DFT results

Formula  Case  Functional  Remark  Result
molecule of O2 occupying an interstice in an amorphous oxide of In and Ga in the atomic ratio 1:2  for EF at the CB minimum and a reservoir of O2 gas, at the edge of a void where it settles at charge 0 as triplet O2 with a 2.61 Å O–In bond, the remaining O having zero metal coordination  HISS  a learned potential made the glass; not checked against measurements, and a related check on crystals missed; without dispersion; one site in one model  formation energy in charge state 0 0.86 eV; formation energy in charge state -1 -0.37 eV; formation energy in charge state -2 -1.51 eV
Ti(CH3CH(CH3)O)2 adsorbed on Al3Ti(110) terminated by a plane of Al atoms  -  optB88-vdW//rev-vdW-DF2  the same calculation in rev-vdW-DF2 missed its lab check  ΔE_form (ref. Ti(s), CH4(g), H2O(g), H2(g)) 0.23 eV
adsorbed H atom on Si-precovered Ir(111), Si precoverage 15.5 × 10¹⁴ cm⁻²  slab area 1.61 × 10⁻¹⁴ cm² per cell  rev-vdW-DF2  this method missed its lab check on clean surfaces  energy of formation from H2(g) -0.03 eV
O-site F dopant in amorphous InGaZnO (In/Ga/Zn = 1/1/2)  nearest neighbors of the original O atom: Ga (1.92 Å), Zn (1.94 Å), Zn (2.03 Å), In (2.20 Å), EF = EC, vs. ½F2 and ½O2  HSE06 (relaxed in HSE06)  a learned potential made the glass; not checked against measurements; one site in one model; the ion has left its site, so it's more like an interstitial near a neutral vacancy; includes a lasting rearrangement of the glass  formation energy in charge state -1 0.74 eV
cyclo[C(CHC)CHCHCHCH] adsorbed on Ru(0001) precovered with 3.9 O per nm²  slab area 1.02 × 10⁻¹⁴ cm² per cell  optB88-vdW//rev-vdW-DF2  the same calculation in rev-vdW-DF2 missed its lab check on clean surfaces; the layer rearranges into a higher form than its reference, and a lower one may exist  E_f (vs. CH4(g), H2(g)) 6.44 eV; weakening of adsorption relative to the clean surface (positive if weaker) 0.66 eV
O-site Cl dopant in amorphous InGaZnO (In/Ga/Zn = 2/1/2)  O site, original bond lengths 1.82 Å (Ga) and 2.17, 2.27, 2.31 Å (In), Fermi energy at the CBM, relative to ½Cl2 and ½O2  r2SCAN meta-GGA  a learned potential made the glass; not checked against measurements; one site in one model  formation energy in charge state +1 2.23 eV
OH adsorbed on Si-terminated PtSi(011) (axes b < a < c)  -  rev-vdW-DF2  this method missed its lab check  E_f (vs. H2O(g), H2(g)) -1.47 eV
atomic Ni adsorbed on Si-terminated NiSi2(111)  -  rev-vdW-DF2  this method missed its lab check  formation energy relative to Ni(s) -0.28 eV
Rh(cyclo[C(CH2)CHCHCHCH]) adsorbed at the (111) face of Rh  -  RPBE//rev-vdW-DF2  the same calculation in rev-vdW-DF2 missed its lab check  formation energy, ΔE_form, using solid Rh, CH4 gas and H2 gas as references 7.86 eV
ScBr2 adsorbed on Al/Sc-terminated Al3Sc(111)  -  rev-vdW-DF2  this method missed its lab check  formation energy, ΔE_form, using solid Sc, HBr gas and H2 gas as references -5.06 eV
CH3CH2C adspecies on the Al termination of RuAl(100)  -  optB88-vdW//rev-vdW-DF2  the same calculation in rev-vdW-DF2 missed its lab check  E_f (vs. CH4(g), H2(g)) 3.17 eV
interstitial O in loosely packed, low-density amorphous InGaZnO4 (5.53 g/cm³)  at a site where it rests at charge 0 as a peroxide ion, with O bonded to Zn at 1.98 Å, In at 2.17 Å, and O bonded to Ga at 1.99 Å, Zn at 2.05 Å, In at 2.57 Å, Fermi level at the conduction band minimum, against ½O2  HISS  a learned potential made the glass; not checked against measurements, and a related check on crystals missed; a single hole may be bound too weakly; one site in one model  formation energy in charge state -1 0.40 eV
adsorbed cyclo[C(CH2CH3)(SiCl)CHCHCHCH] on the Ni-terminated δ-Ni2Si(100) surface (axes b < a < c)  -  rev-vdW-DF2  this method missed its lab check  formation energy with CH4(g), SiH4(g), HCl(g) and H2(g) as reference species 3.87 eV
SiI3 adsorbed on Mo(321)  -  RPBE//rev-vdW-DF2  the same calculation in rev-vdW-DF2 missed its lab check; some starts fell apart, so it may be short-lived  E_f [HI(g)/SiH4(g)/H2(g) reference] -3.11 eV
N on O's site in amorphous In-Ga-Zn oxide (In:Ga:Zn = 2:3:1)  mean over sites, Fermi level at the conduction band minimum, against ½N2 and ½O2  HSE06 hybrid DFT  a learned potential made the glass; not checked against measurements, and a related check on crystals missed  formation energy in charge state +1 5.62 eV; formation energy in charge state -1 3.56 eV
SiH2Br adsorbed on Si-terminated C49-TiSi2(021) (axes a < c < b)  -  RPBE//rev-vdW-DF2  the same calculation in rev-vdW-DF2 missed its lab check  E_f [SiH4(g)/HBr(g)/H2(g) reference] -1.05 eV